{"compound": "ZB InAs", "system": "substitutional I on the As site, with the pure elements as reservoirs", "method": "rev-vdW-DF2 with HSE06 band edges", "remark": "not converged with the cell's size; not checked against measurements", "formation energy with Fermi level in mid gap [eV]": 0.09, "most stable charge with Fermi level in mid gap [e]": 2}